DFT results

compound & symmetry & functional & result \\
\hline
hexagonal AgK5P2 & P63/mmc & r2SCAN+SOC & valence spin splitting 0.00 meV; valence spin splitting coefficient α 0.00 eV Å; conduction spin splitting 0.00 meV; conduction spin splitting coefficient α 0.00 eV Å \\
tetragonal InRbH4 & I41/a & r2SCAN+SOC & valence spin splitting 0.00 meV; valence spin splitting coefficient α 0.00 eV Å; conduction spin splitting 0.00 meV; conduction spin splitting coefficient α 0.00 eV Å \\
Na2CeMgTe4 & P2/m & r2SCAN+SOC & valence spin splitting 0.00 meV; valence spin splitting coefficient α 0.00 eV Å; conduction spin splitting 0.00 meV; conduction spin splitting coefficient α 0.00 eV Å \\
RbTl4F5 & I4/m & r2SCAN+SOC & valence spin splitting 0.00 meV; valence spin splitting coefficient α 0.00 eV Å; conduction spin splitting 0.00 meV; conduction spin splitting coefficient α 0.00 eV Å \\
SnTaNbO6 & P-31c & r2SCAN+SOC & valence spin splitting 0.00 meV; valence spin splitting coefficient α 0.00 eV Å; conduction spin splitting 0.00 meV; conduction spin splitting coefficient α 0.00 eV Å \\
monoclinic ZrAc2CaO6 & P21/c & r2SCAN+SOC & valence spin splitting 0.00 meV; valence spin splitting coefficient α 0.00 eV Å; conduction spin splitting 0.00 meV; conduction spin splitting coefficient α 0.00 eV Å \\
Sb(HF2)F4 & C2/m & r2SCAN+SOC & valence spin splitting 0.00 meV; valence spin splitting coefficient α 0.00 eV Å; conduction spin splitting 0.00 meV; conduction spin splitting coefficient α 0.00 eV Å \\
monoclinic SeS2 (selenium disulphide) & C2 & r2SCAN+SOC & valence spin splitting 120 meV; conduction spin splitting 35 meV \\
triclinic AuSeO3 & P-1 & r2SCAN+SOC & valence spin splitting 0.00 meV; valence spin splitting coefficient α 0.00 eV Å; conduction spin splitting 0.00 meV; conduction spin splitting coefficient α 0.00 eV Å \\
rhombohedral Ba(BF4)2 (barium tetrafluoroborate) & R-3m & r2SCAN+SOC & valence spin splitting 0.00 meV; valence spin splitting coefficient α 0.00 eV Å; conduction spin splitting 0.00 meV; conduction spin splitting coefficient α 0.00 eV Å \\
triclinic CdCaSi2O6 & P-1 & r2SCAN+SOC & valence spin splitting 0.00 meV; valence spin splitting coefficient α 0.00 eV Å; conduction spin splitting 0.00 meV; conduction spin splitting coefficient α 0.00 eV Å \\
trigonal BeBaPH & P3m1 & r2SCAN+SOC & valence spin splitting 18 meV; conduction spin splitting 3 meV; conduction spin splitting coefficient α 0.09 eV Å \\
Fr2SiS4 & C2/m & r2SCAN+SOC & valence spin splitting 0.00 meV; valence spin splitting coefficient α 0.00 eV Å; conduction spin splitting 0.00 meV; conduction spin splitting coefficient α 0.00 eV Å \\
triclinic C22H16N6O10Zn & P-1 & r2SCAN+SOC & valence spin splitting 0.00 meV; valence spin splitting coefficient α 0.00 eV Å; conduction spin splitting 0.00 meV; conduction spin splitting coefficient α 0.00 eV Å \\
monoclinic C11H14N2O4S & P21 & r2SCAN+SOC & valence spin splitting 0.00 meV; conduction spin splitting 0.00 meV \\
triclinic UCr2Rb2O10 & P-1 & r2SCAN+SOC & valence spin splitting 0.00 meV; valence spin splitting coefficient α 0.00 eV Å; conduction spin splitting 0.00 meV; conduction spin splitting coefficient α 0.00 eV Å \\
monoclinic SnAg2SrSe2S2 & C2 & r2SCAN+SOC & valence spin splitting 0.00 meV; conduction spin splitting 0.00 meV; conduction spin splitting coefficient α 0.18 eV Å \\
monoclinic ZrCu2Ba2S5 & C2/m & r2SCAN+SOC & valence spin splitting 0.00 meV; valence spin splitting coefficient α 0.00 eV Å; conduction spin splitting 0.00 meV; conduction spin splitting coefficient α 0.00 eV Å \\
Cs2HfS3 & Cmcm & r2SCAN+SOC & valence spin splitting 0.00 meV; valence spin splitting coefficient α 0.00 eV Å; conduction spin splitting 0.00 meV; conduction spin splitting coefficient α 0.00 eV Å \\
monoclinic Bi2Ba6SbN & P21/c & r2SCAN+SOC & valence spin splitting 0.00 meV; valence spin splitting coefficient α 0.00 eV Å; conduction spin splitting 0.00 meV; conduction spin splitting coefficient α 0.00 eV Å \\
monoclinic Al2CaSi3O10 & Cc & r2SCAN+SOC & valence spin splitting 1 meV; conduction spin splitting 0.00 meV \\
triclinic CaPS4 & P-1 & r2SCAN+SOC & valence spin splitting 0.00 meV; valence spin splitting coefficient α 0.00 eV Å; conduction spin splitting 0.00 meV; conduction spin splitting coefficient α 0.00 eV Å \\
triclinic C20H18N2O8 & P-1 & r2SCAN+SOC & valence spin splitting 0.00 meV; valence spin splitting coefficient α 0.00 eV Å; conduction spin splitting 0.00 meV; conduction spin splitting coefficient α 0.00 eV Å \\
monoclinic SnCsICl2 & P21/m & r2SCAN+SOC & valence spin splitting 0.00 meV; valence spin splitting coefficient α 0.00 eV Å; conduction spin splitting 0.00 meV; conduction spin splitting coefficient α 0.00 eV Å \\
cubic In5NaS8 & F-43m & r2SCAN+SOC & valence spin splitting 1 meV; conduction spin splitting 0.00 meV \\
rhombohedral Sb2SeS2 & R-3m & r2SCAN+SOC & valence spin splitting 0.00 meV; valence spin splitting coefficient α 0.00 eV Å; conduction spin splitting 0.00 meV; conduction spin splitting coefficient α 0.00 eV Å \\
monoclinic Hg2Ge2AsP3 & C2 & r2SCAN+SOC & valence spin splitting 10 meV; valence spin splitting coefficient α 2.1 eV Å; conduction spin splitting 11 meV; conduction spin splitting coefficient α 2.1 eV Å \\
TlScSeS & R3m & r2SCAN+SOC & valence spin splitting 0.00 meV; valence spin splitting coefficient α 0.14 eV Å; conduction spin splitting 16 meV; conduction spin splitting coefficient α 0.21 eV Å \\
Ga2HfCl6 & P-31m & r2SCAN+SOC & valence spin splitting 0.00 meV; valence spin splitting coefficient α 0.00 eV Å; conduction spin splitting 0.00 meV; conduction spin splitting coefficient α 0.00 eV Å \\
monoclinic NaGeNbO5 & P21/c & r2SCAN+SOC & valence spin splitting 0.00 meV; valence spin splitting coefficient α 0.00 eV Å; conduction spin splitting 0.00 meV; conduction spin splitting coefficient α 0.00 eV Å \\
hilgardite-type Ba2B5O9Cl & - & r2SCAN+SOC & valence spin splitting 2 meV; conduction spin splitting 0.00 meV \\
rhombohedral TlAtO3 & R3m & r2SCAN+SOC & valence spin splitting 650 meV; valence spin splitting coefficient α 2.3 eV Å; conduction spin splitting 1000 meV; conduction spin splitting coefficient α 4.0 eV Å \\